Simulation summary

| crystal | symmetry | theory | formation energy from the elements [eV per atom] |
|---|---|---|---|
| Sr5NbN5 | Pbcm | HSE06 | -0.9 |